According to r2SCAN+rVV10, trimethylaluminium adsorbed on non-crystalline Al2O3 with 7.2 surface OH groups per square nanometer (1.11 nm² of surface per supercell) (remark: not checked against measurements; includes a surface proton's move; one patch of a glass that a learned potential made; the slab has a lower form) has a molecular adsorption energy (negative if bound) of -1.90 eV.